DFT results

[DFT (PBEsol)] Au5 Zn2 [C2/c]: density of states within about 0.4 eV of the Fermi energy = 0.257 states/eV per atom, Voigt–Reuss–Hill shear modulus = 20.78 GPa, VRH-averaged elastic modulus E = 59.64 GPa, Poisson's ratio (Voigt–Reuss–Hill average) = 0.435, isotropic aggregate VP = 3.316 km/s, isotropic aggregate VS = 1.126 km/s